Simulation summary

With r2SCAN+rVV10, we obtain for an α-In2Se3-type monolayer of Al2S2Se (S-Al-Se-Al-S from the bottom) (uniform polarization reversal at fixed lattice, starting with the fourfold metal below and sixfold above, s is the path length over all atoms) (remark: not checked against measurements) a V(top vacuum) − V(bottom vacuum) at s = 2.02 Å of -0.47 V and a V(top vacuum) − V(bottom vacuum) at s = 2.32 Å of 0.00 V.